Crystal & Space group & Functional & Theoretical direct band gap [eV] \\
\hline
Ge2O8SiZr & #143 & GGA-PBE & 4.129 \\